Calculated properties

We ran PBEsol on a (110)-oriented BaCuInH6 surface (#216) (d_slab = 8.1 Å) and found that its surface energy γ is 0.7 J m⁻².
When the (100) surface of MoSiO4 (Cmmm) (9.5 Å film) is calculated with PBEsol, the surface energy γ is 1.6 J m⁻².